DFT results

r2SCAN-D4/SMD//B3LYP-D4 predicts that the aqueous cleavage of the Si-Ge bond of SiH(GeH3)(SiH3)-GeH3 (a cluster model of SiGe) by HF2⁻ (3 further explicit waters, etchant at 1 mol/L, an alternative to the lowest path found, associative path) (remark: this method missed its lab check; ωB97M-V's barriers for Ge and SiGe are far above those from measured etch rates) has a free energy of activation ΔG_act (25 °C, max. rise from reactants or any prior minimum) of 105.4 kJ mol⁻¹.
PBE0-D3(BJ)/SMD//B3LYP-D4 predicts that Si-O bond cleavage in Si(OH)3-OH by NH3 in aqueous solution (3 further explicit waters, etchant at 1 mol/L, associative path) (remark: this method missed its lab check) has a free energy of activation ΔG_act (25 °C, max. rise from reactants or any prior minimum) of 103.5 kJ mol⁻¹ and a lg(k/s⁻¹) per bond from Eyring theory at 25 °C and c(etchant) = 1 mol/L of -5.3.
ωB97M-V/C-PCM//B3LYP-D4 gives Si-O bond cleavage in Si(OH)3-OH by HF in aqueous solution (2 further explicit waters, etchant at 1 mol/L, associative path) (remark: this method missed its lab check) a free energy of activation ΔG_act (25 °C, max. rise from reactants or any prior minimum) of 77.1 kJ mol⁻¹ and a lg(k/s⁻¹) per bond from Eyring theory at 25 °C and c(etchant) = 1 mol/L of -0.7.
r2SCAN-D4/SMD//B3LYP-D4 gives the breaking of the Si-Si bond by HF in aqueous solution (SiGe modeled as the cluster SiH2(OH)-Si(SiH3)(GeH3)2) (3 further explicit waters, etchant at 1 mol/L, an alternative to the lowest path found, associative path) (remark: this method missed its lab check) a free energy of activation ΔG_act (25 °C, max. rise from reactants or any prior minimum) of 66.6 kJ mol⁻¹.
ωB97M-V/C-PCM//B3LYP-D4 gives the oxidation of the Si–Ge bond in the SiGe cluster model SiH(OH)2-GeH3 by H2O2 in aqueous solution (3 further explicit waters, etchant at 1 mol/L, an alternative to the lowest path found, multistep oxidation) (remark: this method missed its lab check; ωB97M-V's barriers for Ge and SiGe are far above those from measured etch rates) a free energy of activation ΔG_act (25 °C, max. rise from reactants or any prior minimum) of 121.1 kJ mol⁻¹.
LC-ωPBE-D3(BJ)/SMD//B3LYP-D4 predicts that the aqueous cleavage of the Si-C bond of Si(CH2SiH3)2(OH)-CH2SiH3 (a cluster model of SiC or SiCO) by F⁻ (3 further explicit waters, etchant at 1 mol/L, an alternative to the lowest path found, direct path with no adduct) (remark: this method missed its lab check) has a free energy of activation ΔG_act (25 °C, max. rise from reactants or any prior minimum) of 166.9 kJ mol⁻¹.
r2SCAN-D4/SMD//B3LYP-D4 gives the aqueous cleavage of the Si-O bond of SiF3-OB(OH)3⁻ (a cluster model of borosilicate glass) by HF with H3O⁺ (3 further explicit waters, etchant at 1 mol/L, its parts already together, associative path) (remark: this method missed its lab check) a free energy of activation ΔG_act (25 °C, max. rise from reactants or any prior minimum) of 29.5 kJ mol⁻¹ and a log₁₀(k_TST/s⁻¹) per bond (25 °C, [preassociated etchant] = 1 M) of 7.6.
PBE0-D3(BJ)/SMD//B3LYP-D4 predicts that HF-assisted water attack on Si(SiH3)3–Br (molecular model of halogen-etched silicon) with Si–Br bond rupture in aqueous solution (3 further explicit waters, etchant at 1 mol/L, associative path) (remark: this method missed its lab check; rough, as its top isn't a saddle) has an overall free-energy barrier ΔG‡ (25 °C, largest climb from the reactants or any earlier minimum, even an off-pathway one) of 44.4 kJ mol⁻¹ and a lg(k/s⁻¹) per bond from Eyring theory at 25 °C and c(etchant) = 1 mol/L of 5.0.
ωB97M-V/SMD//B3LYP-D4 predicts that the reaction of HF with InCl2(H2O)–AsH2 (model compound for InAs) that cleaves the In–As linkage in aqueous solution (3 further explicit waters, etchant at 1 mol/L, a path on which the metal first binds the new group) (remark: this method missed its lab check; the metal has fewer neighbors than in many solids, so may react far more easily than its film; the metal may hold too few waters; ωB97M-V's barriers on metals are below measured ones) has a free energy of activation ΔG_act (25 °C, max. rise from reactants or any prior minimum) of 69.1 kJ mol⁻¹ and a lg(k/s⁻¹) per bond from Eyring theory at 25 °C and c(etchant) = 1 mol/L of 0.7.
r2SCAN-D4/SMD//B3LYP-D4 predicts that the aqueous cleavage of the Ge-Sn bond of GeF3-SnH3 (a cluster model of GeSn) by HF2⁻ (3 further explicit waters, etchant at 1 mol/L, associative path) (remark: this method missed its lab check; B3LYP-D4 and ωB97M-V disagree, so the saddle may be misplaced) has a free energy of activation ΔG_act (25 °C, max. rise from reactants or any prior minimum) of 92.7 kJ mol⁻¹ and a lg(k/s⁻¹) per bond from Eyring theory at 25 °C and c(etchant) = 1 mol/L of -3.4.
PBE0-D3(BJ)/SMD//B3LYP-D4 predicts that the cleavage of the Si–Si bond in the Si cluster model SiH(SiH3)2-SiH3 by aqueous NH2O⁻ (3 further explicit waters, etchant at 1 mol/L, an alternative to the lowest path found, associative path) (remark: this method missed its lab check) has a free energy of activation ΔG_act (25 °C, max. rise from reactants or any prior minimum) of 88.2 kJ mol⁻¹.
r2SCAN-D4/SMD//B3LYP-D4 predicts that Zr–O bond cleavage in ZrF3-OZr(OH)3 (a cluster model of ZrO2) by OH⁻ in aqueous solution (3 further explicit waters, etchant at 1 mol/L, hydrolysis) (remark: this method missed its lab check; the metal has fewer neighbors than in many solids, so may react far more easily than its film; the metal may hold too few waters; ωB97M-V's barriers on metals are below measured ones; forms with a further bridge, which can be much lower, were left out) has a free energy of activation ΔG_act (25 °C, max. rise from reactants or any prior minimum) of 58.4 kJ mol⁻¹ and a lg(k/s⁻¹) per bond from Eyring theory at 25 °C and c(etchant) = 1 mol/L of 2.6.
r2SCAN-D4/SMD//B3LYP-D4 predicts that the aqueous oxidation of the Ge-Ge bond of GeH(GeH3)(OH)-GeH3 (a cluster model of germanium) by HO2⁻ (3 further explicit waters, etchant at 1 mol/L, an alternative to the lowest path found, multistep oxidation) (remark: this method missed its lab check; rough, as a constrained structure stands in for a saddle; ωB97M-V's barriers for Ge and SiGe are far above those from measured etch rates) has a free energy of activation ΔG_act (25 °C, max. rise from reactants or any prior minimum) of 38.5 kJ mol⁻¹.
ωB97M-V/SMD//B3LYP-D4 predicts that Sn-O bond breaking by Cl⁻(aq) in SnO2 modeled as a Sn(OH)3-OSn(OH)3 cluster (3 further explicit waters, etchant at 1 mol/L, a path on which the metal first binds the new group) (remark: this method missed its lab check; the metal has fewer neighbors than in many solids, so may react far more easily than its film; the metal may hold too few waters; ωB97M-V's barriers on metals are below measured ones; forms with a further bridge, which can be much lower, were left out) has a free energy of activation ΔG_act (25 °C, max. rise from reactants or any prior minimum) of 46.2 kJ mol⁻¹ and a lg(k/s⁻¹) per bond from Eyring theory at 25 °C and c(etchant) = 1 mol/L of 4.7.
ωB97M-V/C-PCM//B3LYP-D4 gives the Si(NH2)3-NH2 + H3O⁺ acid hydrolysis reaction in water (Si–N cleavage, silicon nitride cluster model) (3 further explicit waters, etchant at 1 mol/L, associative path) (remark: this method missed its lab check; ωB97M-V's Si-N barriers are far below those from measured etch rates) a free energy of activation ΔG_act (25 °C, max. rise from reactants or any prior minimum) of 35.1 kJ mol⁻¹ and a lg(k/s⁻¹) per bond from Eyring theory at 25 °C and c(etchant) = 1 mol/L of 6.6.
ωB97M-V/SMD//B3LYP-D4 predicts that HF2⁻-induced Ge–Ge cleavage of GeH(GeH3)2-GeH3 in water (cluster model for Ge) (3 further explicit waters, etchant at 1 mol/L, direct path with no adduct) (remark: this method missed its lab check; ωB97M-V's barriers for Ge and SiGe are far above those from measured etch rates) has a free energy of activation ΔG_act (25 °C, max. rise from reactants or any prior minimum) of 156.3 kJ mol⁻¹, a lg(k/s⁻¹) per bond from Eyring theory at 25 °C and c(etchant) = 1 mol/L of -14.6 and a log_10 of the per-bond second-order Eyring rate constant (M⁻¹ s⁻¹) at 25 °C in the dilute limit of -14.6.
ωB97M-V/SMD//B3LYP-D4 gives the Si–O bond-breaking reaction of water with Si(OH)3-OSiH3 (a cluster mimicking SiO2) promoted by H2PO4⁻(aq) (3 further explicit waters, etchant at 1 mol/L, associative path) (remark: this method missed its lab check) a free energy of activation ΔG_act (25 °C, max. rise from reactants or any prior minimum) of 57.1 kJ mol⁻¹, a lg(k/s⁻¹) per bond from Eyring theory at 25 °C and c(etchant) = 1 mol/L of 2.8 and a log_10 of the per-bond second-order Eyring rate constant (M⁻¹ s⁻¹) at 25 °C in the dilute limit of 2.8.
PBE0-D3(BJ)/SMD//B3LYP-D4 gives the splitting of Si(OH)3-OAs(OH)2 (model cluster for arsenic-doped oxide) at its Si–O bond with H3PO4 as the etchant in aqueous medium (3 further explicit waters, etchant at 1 mol/L, an alternative to the lowest path found, associative path) (remark: this method missed its lab check) a free energy of activation ΔG_act (25 °C, max. rise from reactants or any prior minimum) of 64.9 kJ mol⁻¹.
PBE0-D3(BJ)/SMD//B3LYP-D4 predicts that Si nitride Si-N bond cleavage by HF2⁻ (Si(NH2)F2-N(SiH3)2 cluster, aqueous phase) (3 further explicit waters, etchant at 1 mol/L, associative path) (remark: this method missed its lab check; probably overstates the barrier, as another protonated group would leave first; ωB97M-V's Si-N barriers are far below those from measured etch rates) has an overall free-energy barrier ΔG‡ (25 °C, largest climb from the reactants or any earlier minimum, even an off-pathway one) of 64.5 kJ mol⁻¹ and a lg(k/s⁻¹) per bond from Eyring theory at 25 °C and c(etchant) = 1 mol/L of 1.5.
ωB97M-V/C-PCM//B3LYP-D4 gives the attack of HF2⁻, accompanied by NH4⁺, that cleaves the Ta–O bond of TaO(OH)2-OTaO(OH)2 (a molecular model of Ta2O5) in water (3 further explicit waters, etchant at 1 mol/L, its parts already together, a path on which the metal first binds the new group) (remark: this method missed its lab check; rough, as its top isn't a saddle; the metal has fewer neighbors than in many solids, so may react far more easily than its film; the metal may hold too few waters; ωB97M-V's barriers on metals are below measured ones; forms with a further bridge, which can be much lower, were left out) a free energy of activation ΔG_act (25 °C, max. rise from reactants or any prior minimum) of 78.8 kJ mol⁻¹ and a log₁₀(k_TST/s⁻¹) per bond (25 °C, [preassociated etchant] = 1 M) of -1.0.
r2SCAN-D4/SMD//B3LYP-D4 predicts that the HF-aided breaking of the Si-Cl bond of SiH3-Cl by H2O under aqueous conditions (3 further explicit waters, etchant at 1 mol/L, associative path) (remark: this method missed its lab check) has a free energy of activation ΔG_act (25 °C, max. rise from reactants or any prior minimum) of 27.3 kJ mol⁻¹ and a lg(k/s⁻¹) per bond from Eyring theory at 25 °C and c(etchant) = 1 mol/L of 8.0.
ωB97M-V/C-PCM//B3LYP-D4 gives the aqueous cleavage of the Si-N bond of Si(NHSiH3)2F-NHSiH3 (a cluster model of silicon nitride) by HO2⁻ (keeping its O-O bond) (3 further explicit waters, etchant at 1 mol/L, associative path) (remark: this method missed its lab check; ωB97M-V's Si-N barriers are far below those from measured etch rates) a free energy of activation ΔG_act (25 °C, max. rise from reactants or any prior minimum) of 45.7 kJ mol⁻¹ and a lg(k/s⁻¹) per bond from Eyring theory at 25 °C and c(etchant) = 1 mol/L of 4.8.
r2SCAN-D4/SMD//B3LYP-D4 predicts that the reaction of water with GeH(GeH3)F-H (a cluster model for germanium) that breaks the Ge-H bond in aqueous solution (3 further explicit waters, in pure water, associative path) (remark: this method missed its lab check; ωB97M-V's barriers for Ge and SiGe are far above those from measured etch rates) has a free energy of activation ΔG_act (25 °C, max. rise from reactants or any prior minimum) of 114.7 kJ mol⁻¹ and a lg(k/s⁻¹) per bond from Eyring theory in pure H2O at 25 °C of -7.3.
ωB97M-V/C-PCM//B3LYP-D4 predicts that the aqueous oxidation of the Ge-Ge bond of GeH3-GeH3 (a cluster model of germanium) by HO2⁻ (3 further explicit waters, etchant at 1 mol/L, one-step oxidation) (remark: this method missed its lab check; probably too high, as this functional overestimates saddles with a long O-O bond; ωB97M-V's barriers for Ge and SiGe are far above those from measured etch rates) has a free energy of activation ΔG_act (25 °C, max. rise from reactants or any prior minimum) of 114.0 kJ mol⁻¹ and a lg(k/s⁻¹) per bond from Eyring theory at 25 °C and c(etchant) = 1 mol/L of -7.2.